DFT results

HfO2: the (−111) surface of monoclinic HfO2 with 5 F and 1 H added, and 2 O removed, structure e02c72 by PBEsol → energy from the start -1.63 eV
Si: silicon with 1 Ga, 1 N and 2 H added, and 1 Si removed, structure ee28ef by PBEsol → energy from the start -3.12 eV